First-principles data

(110) face of In$_{0.5}$Ga$_{0.5}$As with no preadsorbed species, etch step *InCl + HCl(g) → *InCl-Cl + H (on 1 As) (HCl splitting its H-Cl bond; once the site has reacted with 1 HCl), simulation cell of 1.46 nm² by r2SCAN+rVV10 (remark: the alloy is an ordered stand-in; the saddle covers only a later part of the step) → In-Cl distance at the transition state (a bond that the reaction forms) 2.73 Å, scissile Cl–H bond length in the transition structure 1.48 Å